Calculated properties

crystal	case	method	Ba-O(ligand) bond order (Wiberg)	largest Ba–water Wiberg bond order
aqueous-phase [Ba(H2SiO4)(H2O)8]	distorted capped square antiprismatic, singlet, ligand bound by 1 O, protonated at O ×2; ligand, in any protonation state: silicate	ωB97M-V/SMD//B3LYP-D4 with no outer waters	0.04	0.04